Q: What does ωB97M-V/SMD//B3LYP-D4 give for the aqueous cleavage of the Si-O bond of SiF2-O in the ring SiF2O(SiH2O)2 (a cluster model of strained SiO2) by OH⁻ (3 further explicit waters, etchant at 1 mol/L, associative path) (remark: this method missed its lab check)?
A: The Gibbs energy of the reactant complex relative to the separated reactants (25 °C) is 26.3 kJ/mol, the Gibbs energy of the first transition state relative to the separated reactants (Si-O forms and H transfer, 25 °C) is 28.1 kJ/mol, the Gibbs energy of the intermediate relative to the separated reactants (adduct, 25 °C) is -56.4 kJ/mol, the Gibbs energy of the second transition state relative to the separated reactants (Si-O breaks, 25 °C) is -19.2 kJ/mol and the Gibbs energy of the product complex relative to the separated reactants (25 °C) is -72.8 kJ/mol.

Task: estimate the PBE0-D3(BJ)/SMD//B3LYP-D4 result for aqueous Si–O cleavage in a borosilicate glass model (cluster SiF3-OB(OH)3⁻, etchant HF) (3 additional explicit water molecules, 1 M etchant, associative mechanism) (remark: this method missed its lab check).
Answer: Gibbs energy of the reactant complex relative to the separated reactants (25 °C) 4.4 kJ/mol, Gibbs energy of the first transition state relative to the separated reactants (Si-F forms, 25 °C) 18.5 kJ/mol, Gibbs energy of the first intermediate relative to the separated reactants (adduct, 25 °C) -14.5 kJ/mol, Gibbs energy of the second transition state relative to the separated reactants (H transfer, 25 °C) 2.5 kJ/mol, Gibbs energy of the second intermediate relative to the separated reactants (adduct, 25 °C) 1.3 kJ/mol and Gibbs energy of the third transition state relative to the separated reactants (Si-O forms, 25 °C) 13.6 kJ/mol

Task: estimate the ωB97M-V/SMD//B3LYP-D4 result for the Ga(OH)2(H2O)-OIn(OH)2(H2O) + H3PO4 reaction in water (Ga-O cleavage, cluster model of In, Ga, Zn or Sn oxide, e.g. IGZO, ITO) (3 additional explicit H₂O, etchant at 1 mol L⁻¹, path starting with binding of the new group at the metal center) (remark: this method missed its lab check; includes the metal's uptake of water; the metal may hold too few waters; forms with a further bridge, which can be much lower, were left out).
Answer: Gibbs energy of the reactant complex relative to the separated reactants (25 °C) -58.1 kJ/mol, Gibbs energy of the first transition state relative to the separated reactants (Ga-O forms and H transfer, 25 °C) -43.8 kJ/mol, Gibbs energy of the intermediate relative to the separated reactants (with the bond whole and a new group other than water on the metal, 25 °C) -81.0 kJ/mol, Gibbs energy of the second transition state relative to the separated reactants (Ga-O breaks, 25 °C) -33.0 kJ/mol and Gibbs energy of the product complex relative to the separated reactants (25 °C) -61.8 kJ/mol

Q: What does r²SCAN-D4/SMD//B3LYP-D4 give for the H2SO4-induced splitting of the Si–N bond in a water-solvated silicon nitride cluster (Si(NH2)2F-NHSiH3) (3 more waters included explicitly, 1 mol dm⁻³ etchant with its components already associated, proceeds associatively) (remark: this method missed its lab check)?
A: The Gibbs energy of the reactant complex relative to the separated reactants (25 °C) is -15.8 kJ/mol, the Gibbs energy of the first transition state relative to the separated reactants (Si-O forms, 25 °C) is -4.1 kJ/mol, the Gibbs energy of the first intermediate relative to the separated reactants (adduct, 25 °C) is -33.8 kJ/mol, the Gibbs energy of the second intermediate relative to the separated reactants (adduct, 25 °C) is -49.9 kJ/mol, the Gibbs energy of the third intermediate relative to the separated reactants (adduct, 25 °C) is -88.0 kJ/mol and the Gibbs energy of the fourth transition state relative to the separated reactants (Si-O forms, 25 °C) is -57.8 kJ/mol.

Task: estimate the LC-ωPBE-D3(BJ)/SMD//B3LYP-D4 result for aqueous Si–N cleavage of the Si(NH2)2F-NH2 cluster model of SiN_x with water as the reactant and H3PO4 as the promoter (3 additional explicit water molecules, 1 M etchant, associative mechanism) (remark: this method missed its lab check).
Answer: Gibbs energy of the reactant complex relative to the separated reactants (25 °C) 3.3 kJ/mol, Gibbs energy of the first transition state relative to the separated reactants (Si-O forms, 25 °C) 15.1 kJ/mol, Gibbs energy of the first intermediate relative to the separated reactants (adduct, 25 °C) -8.1 kJ/mol, Gibbs energy of the second intermediate relative to the separated reactants (adduct, 25 °C) -4.9 kJ/mol, Gibbs energy of the second transition state relative to the separated reactants (2 H transfers, 25 °C) -8.2 kJ/mol and Gibbs energy of the third intermediate relative to the separated reactants (adduct, 25 °C) -74.8 kJ/mol

Q: What does r²SCAN-D4/SMD//B3LYP-D4 give for the aqueous cleavage of the B-O bond of [B(OH)3-OSiH3]⁻ (a cluster model of borosilicate glass) by acid hydrolysis with H3O⁺ (dissociative reaction path, 1 M etchant, 3 added explicit waters) (remark: this method missed its lab check)?
A: The Gibbs energy of the reactant complex relative to the separated reactants (25 °C) is -25.9 kJ/mol, the Gibbs energy of the first transition state relative to the separated reactants (B-O breaks, 25 °C) is -1.5 kJ/mol, the Gibbs energy of the intermediate relative to the separated reactants (with the bond broken and nothing in its place, 25 °C) is -40.9 kJ/mol, the Gibbs energy of the second transition state relative to the separated reactants (B-O forms, 25 °C) is -6.1 kJ/mol and the Gibbs energy of the product complex relative to the separated reactants (25 °C) is -12.4 kJ/mol.

Q: What does DLPNO-CCSD(T)/CBS//B3LYP-D4 plus ωB97M-V/SMD solvation give for the breaking of the silicon–silicon bond in Si(OH)3-SiH3 (a molecular model of silicon) by HF together with HCl in water (3 more waters included explicitly, 1 mol dm⁻³ etchant with its components already associated, proceeds associatively) (remark: this method missed its lab check)?
A: The Gibbs energy of the reactant complex relative to the separated reactants (25 °C) is 16.0 kJ/mol, the Gibbs energy of the first transition state relative to the separated reactants (Si-F forms and H transfer, 25 °C) is 64.6 kJ/mol, the Gibbs energy of the intermediate relative to the separated reactants (adduct, 25 °C) is 48.2 kJ/mol, the Gibbs energy of the second transition state relative to the separated reactants (Si-Si breaks and 2 H transfers, 25 °C) is 93.9 kJ/mol and the Gibbs energy of the product complex relative to the separated reactants (25 °C) is -124.3 kJ/mol.

Task: estimate the r²SCAN-D4/SMD//B3LYP-D4 result for the reaction in which HCl cleaves the Ge–N bond of Ge(OH)3-NHGe(OH)3, a model fragment of an oxidised germanium nitride surface, in an aqueous medium (3 more waters included explicitly, 1 mol dm⁻³ etchant with its components already associated, proceeds associatively) (remark: this method missed its lab check).
Answer: Gibbs energy of the reactant complex relative to the separated reactants (25 °C) -14.5 kJ/mol, Gibbs energy of the first transition state relative to the separated reactants (Ge-Cl forms, 25 °C) 1.6 kJ/mol, Gibbs energy of the intermediate relative to the separated reactants (adduct, 25 °C) -24.9 kJ/mol, Gibbs energy of the second transition state relative to the separated reactants (Ge-N breaks, 25 °C) 4.1 kJ/mol and Gibbs energy of the product complex relative to the separated reactants (25 °C) -19.6 kJ/mol

Q: What does ωB97M-V/SMD//B3LYP-D4 give for the aqueous cleavage of the Si-O bond of Si(CH3)3-OSi(OH)3 (a cluster model of a silylated oxide or low-k film) by HF2⁻ (3 further explicit waters, etchant at 1 mol/L, associative path) (remark: this method missed its lab check)?
A: The Gibbs energy of the reactant complex relative to the separated reactants (25 °C) is 10.5 kJ/mol, the Gibbs energy of the intermediate relative to the separated reactants (adduct, 25 °C) is 84.7 kJ/mol and the Gibbs energy of the product complex relative to the separated reactants (25 °C) is 14.6 kJ/mol.

Q: What does ωB97M-V/SMD//B3LYP-D4 give for the reaction of the HF2⁻ ion with Ge(GeH3)2(SiH3)-H (a cluster model of SiGe) in water that breaks the Ge-H bond (3 more waters included explicitly, 1 mol dm⁻³ etchant, proceeds directly with no adduct) (remark: this method missed its lab check)?
A: The Gibbs energy of the reactant complex relative to the separated reactants (25 °C) is 26.1 kJ/mol, the Gibbs energy of the transition state relative to the separated reactants (Ge-F forms, Ge-H breaks and H transfer, 25 °C) is 134.3 kJ/mol and the Gibbs energy of the product complex relative to the separated reactants (25 °C) is 24.8 kJ/mol.

Q: What does ωB97M-V/C-PCM//B3LYP-D4 give for the aqueous cleavage of the Si-B bond of Si(OH)3-BH3⁻ (a cluster model of boron-doped silicon) by water (direct mechanism in pure water, no adduct, 3 extra explicit H2O) (remark: this method missed its lab check)?
A: The Gibbs energy of the reactant complex relative to the separated reactants (25 °C) is 8.3 kJ/mol, the Gibbs energy of the first transition state relative to the separated reactants (2 H transfers, 25 °C) is 137.2 kJ/mol, the Gibbs energy of the first intermediate relative to the separated reactants (with the bond whole, 25 °C) is 61.6 kJ/mol, the Gibbs energy of the second transition state relative to the separated reactants (2 H transfers, 25 °C) is 62.7 kJ/mol, the Gibbs energy of the second intermediate relative to the separated reactants (with the bond whole, 25 °C) is 25.9 kJ/mol and the Gibbs energy of the third transition state relative to the separated reactants (Si-O forms, Si-B breaks and 3 H transfers, 25 °C) is 60.4 kJ/mol.

Task: estimate the ωB97M-V/SMD//B3LYP-D4 result for the aqueous cleavage of the Ge-O bond of GeH(GeH3)2-OH (a cluster model of germanium) by HF with H3O⁺ (3 more waters included explicitly, 1 mol dm⁻³ etchant with its components already associated, proceeds associatively) (remark: this method missed its lab check).
Answer: Gibbs energy of the reactant complex relative to the separated reactants (25 °C) 6.3 kJ/mol, Gibbs energy of the intermediate relative to the separated reactants (adduct, 25 °C) 4.4 kJ/mol and Gibbs energy of the product complex relative to the separated reactants (25 °C) -6.4 kJ/mol

Q: What does ωB97M-V/SMD//B3LYP-D4 give for Si-N bond breaking by HF(aq) in SiCN modeled as a Si(NH2)3-N(CH3)SiH3 cluster (3 additional explicit water molecules, 1 M etchant, associative mechanism) (remark: this method missed its lab check)?
A: The Gibbs energy of the reactant complex relative to the separated reactants (25 °C) is -3.2 kJ/mol, the Gibbs energy of the first transition state relative to the separated reactants (Si-F forms, 25 °C) is 13.0 kJ/mol, the Gibbs energy of the first intermediate relative to the separated reactants (adduct, 25 °C) is -38.2 kJ/mol, the Gibbs energy of the second intermediate relative to the separated reactants (adduct, 25 °C) is 4.6 kJ/mol, the Gibbs energy of the third transition state relative to the separated reactants (H transfer, 25 °C) is 8.1 kJ/mol and the Gibbs energy of the third intermediate relative to the separated reactants (adduct, 25 °C) is -13.1 kJ/mol.

Q: What does r²SCAN-D4/SMD//B3LYP-D4 give for the aqueous oxidation of the Si-H bond of Si(GeH3)2(OH)-H (a cluster model of SiGe) by peracetic acid (3 further explicit waters, etchant at 1 mol/L, multistep oxidation) (remark: this method missed its lab check)?
A: The Gibbs energy of the reactant complex relative to the separated reactants (25 °C) is 19.7 kJ/mol, the Gibbs energy of the first transition state relative to the separated reactants (Si-O forms and 2 H transfers, 25 °C) is 57.5 kJ/mol, the Gibbs energy of the first intermediate relative to the separated reactants (adduct, 25 °C) is 52.7 kJ/mol, the Gibbs energy of the second transition state relative to the separated reactants (2 H transfers, 25 °C) is 57.1 kJ/mol, the Gibbs energy of the second intermediate relative to the separated reactants (adduct, 25 °C) is 34.1 kJ/mol and the Gibbs energy of the third transition state relative to the separated reactants (H-O forms, Si-H breaks, O-O breaks and 3 H transfers, 25 °C) is 54.6 kJ/mol.

Task: estimate the r²SCAN-D4/SMD//B3LYP-D4 result for the aqueous cleavage of the Si-N bond of Si(NH2)3-N(SiH3)2 (a cluster model of silicon nitride) by HO2⁻ (keeping its O-O bond) (3 additional explicit water molecules, 1 M etchant, associative mechanism) (remark: this method missed its lab check).
Answer: Gibbs energy of the reactant complex relative to the separated reactants (25 °C) 12.1 kJ/mol, Gibbs energy of the first transition state relative to the separated reactants (Si-O forms, 25 °C) 36.5 kJ/mol, Gibbs energy of the intermediate relative to the separated reactants (adduct, 25 °C) 26.2 kJ/mol, Gibbs energy of the second transition state relative to the separated reactants (Si-N breaks and H transfer, 25 °C) 59.1 kJ/mol and Gibbs energy of the product complex relative to the separated reactants (25 °C) -30.1 kJ/mol

Task: estimate the r²SCAN-D4/SMD//B3LYP-D4 result for the aqueous cleavage of the Hf-O bond of Hf(OH)3-OZr(OH)3 (a cluster model of doped or mixed HfO2) by OH⁻ (microsolvated by 3 additional H2O, c(etchant) = 1 mol/L, bond hydrolysis) (remark: this method missed its lab check; includes the metal's uptake of water; the metal may hold too few waters; forms with a further bridge, which can be much lower, were left out).
Answer: Gibbs energy of the reactant complex relative to the separated reactants (25 °C) -100.0 kJ/mol, Gibbs energy of the transition state relative to the separated reactants (Hf-O breaks, 25 °C) -55.0 kJ/mol and Gibbs energy of the product complex relative to the separated reactants (25 °C) -80.5 kJ/mol

Q: What does DLPNO-CCSD(T)/CBS//B3LYP-D4 plus ωB97M-V/SMD solvation give for oxidation by aqueous ClO⁻ of the Si–H bond in silicon modeled as a SiH(SiH3)2–H cluster (3 additional explicit water molecules, 1 M etchant, stepwise oxidation) (remark: this method missed its lab check)?
A: The Gibbs energy of the reactant complex relative to the separated reactants (25 °C) is 43.9 kJ/mol, the Gibbs energy of the first transition state relative to the separated reactants (Si-O forms, 25 °C) is 52.9 kJ/mol, the Gibbs energy of the intermediate relative to the separated reactants (adduct, 25 °C) is 50.2 kJ/mol, the Gibbs energy of the second transition state relative to the separated reactants (H-O forms, Si-H breaks and O-Cl breaks, 25 °C) is 92.9 kJ/mol and the Gibbs energy of the product complex relative to the separated reactants (25 °C) is -362.2 kJ/mol.

Task: estimate the r²SCAN-D4/SMD//B3LYP-D4 result for the H2PO4⁻-induced splitting of the Si–N bond of the water-solvated silicon nitride cluster SiF3-NHSiH3 (3 additional explicit water molecules, 1 M etchant, associative mechanism) (remark: this method missed its lab check).
Answer: Gibbs energy of the reactant complex relative to the separated reactants (25 °C) 14.4 kJ/mol, Gibbs energy of the first transition state relative to the separated reactants (Si-O forms, 25 °C) 20.7 kJ/mol, Gibbs energy of the first intermediate relative to the separated reactants (adduct, 25 °C) -23.8 kJ/mol, Gibbs energy of the second transition state relative to the separated reactants (2 H transfers, 25 °C) 3.9 kJ/mol, Gibbs energy of the second intermediate relative to the separated reactants (adduct, 25 °C) -19.5 kJ/mol and Gibbs energy of the third transition state relative to the separated reactants (Si-O forms and H transfer, 25 °C) 3.9 kJ/mol

Q: What does r²SCAN-D4/SMD//B3LYP-D4 give for the aqueous cleavage of the Si-N bond of Si(NH2)3-N(CH3)SiH3 (a cluster model of SiCN) by H3PO4 (3 further explicit waters, etchant at 1 mol/L, associative path) (remark: this method missed its lab check)?
A: The Gibbs energy of the reactant complex relative to the separated reactants (25 °C) is -23.6 kJ/mol, the Gibbs energy of the first transition state relative to the separated reactants (Si-O forms and H transfer, 25 °C) is 3.4 kJ/mol, the Gibbs energy of the first intermediate relative to the separated reactants (adduct, 25 °C) is -75.3 kJ/mol, the Gibbs energy of the second transition state relative to the separated reactants (2 H transfers, 25 °C) is -40.2 kJ/mol, the Gibbs energy of the second intermediate relative to the separated reactants (adduct, 25 °C) is -46.2 kJ/mol and the Gibbs energy of the third transition state relative to the separated reactants (2 H transfers, 25 °C) is -46.3 kJ/mol.

Q: What does PBE0-D3(BJ)/SMD//B3LYP-D4 give for Si-Ge bond breaking by HF(aq) in SiGe modeled as a SiH2(OH)-Ge(GeH3)3 cluster (3 additional explicit water molecules, 1 M etchant, associative mechanism) (remark: this method missed its lab check)?
A: The Gibbs energy of the reactant complex relative to the separated reactants (25 °C) is 17.4 kJ/mol, the Gibbs energy of the first transition state relative to the separated reactants (Si-F forms and 2 H transfers, 25 °C) is 55.5 kJ/mol, the Gibbs energy of the first intermediate relative to the separated reactants (adduct, 25 °C) is 55.3 kJ/mol, the Gibbs energy of the second intermediate relative to the separated reactants (with the bond broken and a new group on the center, 25 °C) is 35.9 kJ/mol, the Gibbs energy of the third transition state relative to the separated reactants (H transfer, 25 °C) is 40.3 kJ/mol and the Gibbs energy of the product complex relative to the separated reactants (25 °C) is -51.2 kJ/mol.

Task: estimate the ωB97M-V/C-PCM//B3LYP-D4 result for the aqueous cleavage of the Ge-Ge bond of Ge(GeH3)2F-GeH3 (a cluster model of germanium) by F⁻ (3 further explicit waters, etchant at 1 mol/L, associative path) (remark: this method missed its lab check).
Answer: Gibbs energy of the reactant complex relative to the separated reactants (25 °C) 43.7 kJ/mol, Gibbs energy of the first intermediate relative to the separated reactants (adduct, 25 °C) 12.1 kJ/mol, Gibbs energy of the second intermediate relative to the separated reactants (with the bond broken and a new group on the center, 25 °C) 103.4 kJ/mol, Gibbs energy of the third transition state relative to the separated reactants (H transfer, 25 °C) 115.2 kJ/mol and Gibbs energy of the product complex relative to the separated reactants (25 °C) 12.5 kJ/mol

Task: estimate the ωB97M-V/SMD//B3LYP-D4 result for NH2O⁻-induced splitting of GeH2(SiH3)-SiH3 (SiGe model cluster) at its Ge–Si bond under aqueous conditions (3 more waters included explicitly, 1 mol dm⁻³ etchant, proceeds directly with no adduct) (remark: this method missed its lab check).
Answer: Gibbs energy of the reactant complex relative to the separated reactants (25 °C) 29.3 kJ/mol, Gibbs energy of the intermediate relative to the separated reactants (with the bond broken and a new group on the center, 25 °C) 100.8 kJ/mol, Gibbs energy of the second transition state relative to the separated reactants (Ge-O forms and H transfer, 25 °C) 126.1 kJ/mol and Gibbs energy of the product complex relative to the separated reactants (25 °C) 22.4 kJ/mol

Q: What does r²SCAN-D4/SMD//B3LYP-D4 give for In–O bond cleavage in In(OH)2(H2O)-OIn(OH)2(H2O) (a cluster model of In2O3) by Cl⁻ in aqueous solution (3 additional explicit H₂O, etchant at 1 mol L⁻¹, path starting with binding of the new group at the metal center) (remark: this method missed its lab check; includes the metal's uptake of water; the metal may hold too few waters; forms with a further bridge, which can be much lower, were left out)?
A: The Gibbs energy of the reactant complex relative to the separated reactants (25 °C) is -37.4 kJ/mol, the Gibbs energy of the first transition state relative to the separated reactants (In-Cl forms, 25 °C) is -26.4 kJ/mol, the Gibbs energy of the intermediate relative to the separated reactants (with the bond whole and a new group other than water on the metal, 25 °C) is -63.9 kJ/mol, the Gibbs energy of the second transition state relative to the separated reactants (In-O breaks, 25 °C) is -16.8 kJ/mol and the Gibbs energy of the product complex relative to the separated reactants (25 °C) is -24.9 kJ/mol.

Q: What does LC-ωPBE-D3(BJ)/SMD//B3LYP-D4 give for Si–O bond cleavage in SiH2(OSiH3)–OSiH3 (hydrogen silsesquioxane cluster model) by F⁻ in aqueous solution (3 additional explicit water molecules, 1 M etchant, associative mechanism) (remark: this method missed its lab check)?
A: The Gibbs energy of the reactant complex relative to the separated reactants (25 °C) is 47.9 kJ/mol, the Gibbs energy of the intermediate relative to the separated reactants (adduct, 25 °C) is 29.5 kJ/mol and the Gibbs energy of the product complex relative to the separated reactants (25 °C) is 43.7 kJ/mol.

Q: What does PBE0-D3(BJ)/SMD//B3LYP-D4 give for the aqueous cleavage of the Si-O bond of Si(OSi(OH)3)F2-OSi(OH)3 (a cluster model of SiO2) by OH⁻ (3 additional explicit water molecules, 1 M etchant, associative mechanism) (remark: this method missed its lab check)?
A: The Gibbs energy of the reactant complex relative to the separated reactants (25 °C) is -51.2 kJ/mol, the Gibbs energy of the first transition state relative to the separated reactants (Si-O forms and H transfer, 25 °C) is -28.1 kJ/mol, the Gibbs energy of the intermediate relative to the separated reactants (adduct, 25 °C) is -60.8 kJ/mol, the Gibbs energy of the second transition state relative to the separated reactants (Si-O breaks, 25 °C) is -11.8 kJ/mol and the Gibbs energy of the product complex relative to the separated reactants (25 °C) is -47.2 kJ/mol.

Q: What does LC-ωPBE-D3(BJ)/SMD//B3LYP-D4 give for Si–O bond cleavage in Si(OH)3-OSi(OH)3 (SiO2 cluster model) by HO2⁻ in aqueous solution with the anion's O–O bond left intact (3 additional explicit water molecules, 1 M etchant, associative mechanism) (remark: this method missed its lab check)?
A: The Gibbs energy of the reactant complex relative to the separated reactants (25 °C) is -21.5 kJ/mol, the Gibbs energy of the first transition state relative to the separated reactants (Si-O forms and H transfer, 25 °C) is 22.7 kJ/mol, the Gibbs energy of the intermediate relative to the separated reactants (adduct, 25 °C) is 0.2 kJ/mol, the Gibbs energy of the second transition state relative to the separated reactants (Si-O breaks, 25 °C) is 41.6 kJ/mol and the Gibbs energy of the product complex relative to the separated reactants (25 °C) is 8.7 kJ/mol.

Q: What does ωB97M-V/SMD//B3LYP-D4 give for the OH⁻-induced splitting of the Si–N bond of the water-solvated silicon nitride cluster Si(NHSiH3)2(NH2)-NHSiH3 (3 additional explicit water molecules, 1 M etchant, associative mechanism) (remark: this method missed its lab check)?
A: The Gibbs energy of the reactant complex relative to the separated reactants (25 °C) is 30.8 kJ/mol, the Gibbs energy of the first transition state relative to the separated reactants (Si-O forms, 25 °C) is 53.8 kJ/mol, the Gibbs energy of the first intermediate relative to the separated reactants (adduct, 25 °C) is 29.2 kJ/mol, the Gibbs energy of the second transition state relative to the separated reactants (H transfer, 25 °C) is 55.1 kJ/mol, the Gibbs energy of the second intermediate relative to the separated reactants (adduct, 25 °C) is 49.3 kJ/mol and the Gibbs energy of the product complex relative to the separated reactants (25 °C) is -27.3 kJ/mol.

Q: What does ωB97M-V/C-PCM//B3LYP-D4 give for hydrolysis of the Si–Sn bond in the SiGeSn cluster model SiH2(OH)-SnH3 by H2O in aqueous solution (direct mechanism in pure water, no adduct, 3 extra explicit H2O) (remark: this method missed its lab check)?
A: The Gibbs energy of the reactant complex relative to the separated reactants (25 °C) is 21.2 kJ/mol, the Gibbs energy of the first transition state relative to the separated reactants (Si-O forms, Si-Sn breaks and H transfer, 25 °C) is 59.0 kJ/mol, the Gibbs energy of the intermediate relative to the separated reactants (with the bond broken and a new group on the center, 25 °C) is 32.1 kJ/mol, the Gibbs energy of the second transition state relative to the separated reactants (H transfer, 25 °C) is 31.9 kJ/mol and the Gibbs energy of the product complex relative to the separated reactants (25 °C) is -62.0 kJ/mol.

Q: What does ωB97M-V/C-PCM//B3LYP-D4 give for the aqueous cleavage of the Ge-Te bond of GeH2(OH)-TeGeH3 (a cluster model of GeTe) by acid hydrolysis with H3O⁺ (3 further explicit waters, etchant at 1 mol/L, direct path with no adduct) (remark: this method missed its lab check; probably too high, as the hydronium must stay beside the bond)?
A: The Gibbs energy of the reactant complex relative to the separated reactants (25 °C) is 33.2 kJ/mol, the Gibbs energy of the first transition state relative to the separated reactants (3 H transfers, 25 °C) is 122.4 kJ/mol, the Gibbs energy of the intermediate relative to the separated reactants (with the bond whole, 25 °C) is 125.6 kJ/mol, the Gibbs energy of the second transition state relative to the separated reactants (Ge-O forms and Ge-Te breaks, 25 °C) is 122.8 kJ/mol and the Gibbs energy of the product complex relative to the separated reactants (25 °C) is 76.8 kJ/mol.

Q: What does ωB97M-V/C-PCM//B3LYP-D4 give for the aqueous-phase silicon–carbon bond oxidation of Si(OSiH3)3-CH3 (a model cluster for a low-dielectric-constant organosilicate) with H2SO5 as the oxidant (3 extra explicit H2O, preassociated etchant at 1 mol/L, multistep oxidation) (remark: this method missed its lab check)?
A: The Gibbs energy of the reactant complex relative to the separated reactants (25 °C) is 32.2 kJ/mol, the Gibbs energy of the first transition state relative to the separated reactants (Si-O forms and 2 H transfers, 25 °C) is 104.2 kJ/mol, the Gibbs energy of the intermediate relative to the separated reactants (adduct, 25 °C) is 109.6 kJ/mol and the Gibbs energy of the product complex relative to the separated reactants (25 °C) is -313.5 kJ/mol.

Q: What does PBE0-D3(BJ)/SMD//B3LYP-D4 give for Si–H bond cleavage in SiHF2-H by H2O in aqueous solution (associative pathway in pure water, 3 extra explicit H2O) (remark: this method missed its lab check)?
A: The Gibbs energy of the reactant complex relative to the separated reactants (25 °C) is 27.9 kJ/mol, the Gibbs energy of the first transition state relative to the separated reactants (Si-O forms and H transfer, 25 °C) is 50.4 kJ/mol, the Gibbs energy of the second transition state relative to the separated reactants (Si-H breaks and H transfer, 25 °C) is 56.3 kJ/mol and the Gibbs energy of the product complex relative to the separated reactants (25 °C) is -77.4 kJ/mol.

Task: estimate the r²SCAN-D4/SMD//B3LYP-D4 result for HF attack in water that cleaves the Si–O bond of Si(OH)3-OAs(OH)2 (a molecular model of arsenic-doped oxide) (3 additional explicit water molecules, 1 M etchant, associative mechanism) (remark: this method missed its lab check).
Answer: Gibbs energy of the reactant complex relative to the separated reactants (25 °C) 8.7 kJ/mol, Gibbs energy of the first transition state relative to the separated reactants (Si-F forms, 25 °C) 40.7 kJ/mol, Gibbs energy of the intermediate relative to the separated reactants (adduct, 25 °C) 23.9 kJ/mol, Gibbs energy of the second transition state relative to the separated reactants (Si-O breaks and H transfer, 25 °C) 29.0 kJ/mol and Gibbs energy of the product complex relative to the separated reactants (25 °C) -10.7 kJ/mol